Crystal & Space group & System & Method & Remark & Result \\
\hline
(11$\bar{2}$0)-oriented Sr$_{2}$SbBr surface & R$\bar{3}$m & thickness t = 7.1 Å & PBEsol & - & theoretical E$_{gap}$ 0.37 eV \\
In$_{2}$Sb$_{4}$S$_{8}$ClF & Cm & - & r2SCAN+D3(BJ) & - & electron effective mass 0.35 m₀ \\
Hf$_{3}$Sn$_{2}$Se$_{5}$Te$_{5}$ & P1 & - & optB88-vdW & - & mean density of states in a window of roughly ±0.4 eV centred on E$_{F}$ 0.226 states/eV per atom \\
Fe2ZnAl & I-4m2 & Ag substituting for Zn, 1 in 9 & r²SCAN & - & unit-cell parameter a 3.674 Å; cell parameter along the c axis 7.613 Å; mean dopant–neighbour distance over the 12 closest atoms 2.666 Å; ΔV$_{atom}$/V$_{atom}$ 1.069 % \\
Na$_{2}$LaYTe$_{3}$S & Pm & - & PET-OMat-S (machine-learned potential) & - & formation energy from the elements -1.46 eV per atom \\
PdAgSn$_{2}$ intermetallic & P$\bar{3}$m1 & (10$\bar{1}$0) surface, thickness t = 10.8 Å & HSE06 & - & mean density of states in a window of roughly ±0.2 eV centred on E$_{F}$ 0.465 states/eV per atom \\
Rh$_{8}$Pt$_{3}$ intermetallic & C2/m & neutral Rh vacancy defect (site 2 of 4), 33-atom cell, Rh-rich growth conditions & PBEsol & - & E$_{f}$ 1.51 eV \\
ordered PtS$_{1.5}$Se$_{0.5}$ & P2$_{1}$/m & 2D form, 1L & HSE06+D3 & - & theoretical E$_{gap}$ 2.35 eV \\
δ-Al3Ni2 & P-3m1 & Hg substituting for Al (11-fold site), 1 in 18 & HSE06 & - & substitution energy E$_{sub}$ 1.69 eV \\
PbSn4S5 & I4 & - & r²SCAN & doubtful: the cells may differ in a second way, such as a distortion that only some of them made, so their differences needn't come from the stated change & theoretical E$_{gap}$ 0.45 eV \\
IrCu$_{2}$Al$_{9}$ intermetallic & P4/mmm & neutral Ir vacancy defect, 48-atom supercell, referenced to the pure elements & r²SCAN & - & E$_{f}$ 2.78 eV \\
Ru$_{2}$B$_{3}$C & Fmm2 & - & RPA@r2SCAN & doubtful: it includes the strain energy of another functional's geometry & formation energy from the elements 0.09 eV per atom \\
La3W2N6 & I4/mmm & (101) surface, 7.8 Å film & HSE06 & - & theoretical E$_{gap}$ 0.00 eV \\
potassium barium antimonide (KBaSb) & P6$_{3}$/mmc & - & rMGGAC & - & theoretical E$_{g}$^dir 1.482 eV \\
MgLaNi4 & F-43m & Li substituting for Mg, 1 in 4 & PET-OMat-S (machine-learned potential) & - & substitution energy E$_{sub}$ 0.19 eV \\
wurtzite ZnTe & P63mc & Ta substituting for Zn, 1 in 18 & optB86b-vdW & doubtful: it includes the strain energy of another functional's geometry & substitution energy E$_{sub}$ 3.63 eV \\